DFT results

Compound & Space group & Case & Theory & Remark & Static εr & experimental value \\
\hline
beta-yttrium pyrosilicate & C2/m & - & r²SCAN & - & 9 & - \\
YGa3N4 & Pmm2 & - & r²SCAN+D3(BJ) & - & 12 & - \\
ilmenite-type lithium niobate & R-3 & - & r²SCAN+D3(BJ) & - & 20 & LiNbO3 (R3c): static permittivity = 28 (single crystal, along polar axis) \\
Rb2ZnSnTe4 & I-42m & - & r²SCAN+D3(BJ)-ATM & - & 10 & - \\
Ag2VAsO6 & P-1 & - & r²SCAN & - & 17 & - \\
Zn3STeSe & Cc & - & GGA-PBEsol & doubtful & 11 & - \\
KNa2ZnH5 & Immm & -0.5% biaxial strain in the (001) plane & r²SCAN+D3(BJ)-ATM & - & 12 & - \\
Sb3AsN4O4 & P1 & - & r²SCAN & - & 7 & - \\
CaPdO3 & P6322 & - & GGA-PBEsol & - & 11 & - \\
Mg2CdZnSe4 & R3m & - & GGA-PBEsol & doubtful & 9 & - \\
SrCaNI & P-3m1 & biaxially strained by -1.5% in the (0001) plane, cell otherwise fixed & r²SCAN & - & 13 & - \\
Zn3Se2Te & Imm2 & - & r²SCAN & - & 10 & - \\
RaTe2 & C2/c & - & r²SCAN & doubtful & 14 & - \\
LiSrSb & P4/nmm & - & GGA-PBEsol & doubtful & 20 & - \\
SrCa2As2 & P-3m1 & - & GGA-PBEsol & - & 15 & - \\
Rb2AcYS4 & P2/m & - & r²SCAN & - & 12 & - \\
CsMgH2F & P4/mmm & - & r²SCAN+D3(BJ)-ATM & - & 11 & - \\
BiTeS & P1 & - & GGA-PBEsol & doubtful & 53 & - \\
CaSb2TiO6 & R3 & - & r²SCAN & - & 13 & - \\
K2CaIBr3 & Cm & - & r²SCAN & - & 7 & - \\
10H-silicon carbide & P3m1 & -1% uniaxial deformation along [0001] & GGA-PBEsol & - & 11 & unstrained SiC (α, P63mc): static permittivity = 9.7 (static (0 Hz)) \\
RbLi2InBr6 & R-3 & - & r²SCAN+D3(BJ)-ATM & - & 7 & - \\
InGaSSe2 & Cc & - & r²SCAN+D3(BJ) & - & 11 & - \\
LiCd2AlSe4 & I-4 & - & GGA-PBEsol & - & 9 & - \\